{"compound": "Ru(EtCp)2 adsorbed on fluorinated bixbyite In2O3(111), with 3.4 bridging F per nm²", "system": "coverage 0.56 per nm², intact", "method": "r²SCAN+rVV10", "shortest bond from adsorbate C to surface In [Å]": 2.85, "largest Δd(Ru-C) on adsorption [Å]": -0.037, "largest Δr(C–C) upon adsorption [Å]": 0.014}